DFT results

zinc blende Si0.5Ge0.5, point defect Cd_Si, ordered alloy, total magnetic moment 2 μB for q = 0 and 1 μB for q = -1 / HSE06 hybrid DFT (remark: the spin is unsure; such values missed their lab check) / effective phonon energy (charge 0, along the 0/-1 configuration coordinate): 14 meV / relaxation energy (charge -1, from the geometry of charge 0): 0.11 eV / Huang Rhys factor (charge -1, from the geometry of charge 0): 6.0 / effective phonon energy (charge -1, along the 0/-1 configuration coordinate): 18 meV / emission width at 0 K (electron capture at charge 0): 0.08 eV